According to DFT (r2SCAN), U2ZrN3 in P-3m1 has a theoretical band gap of 0.00 eV.

At the r2SCAN+rVV10 level, NaGdGe30Te24Se8 in Cm shows a bulk modulus K of 37 GPa.

At the hybrid DFT (HSE06) level, YBi2CuO4Cl2 in I-4m2 shows a theoretical band gap of 2.09 eV.

According to DFT (PBEsol), Zr7TiNi8CAs7 in Pm has a formation enthalpy of -0.86 eV per atom.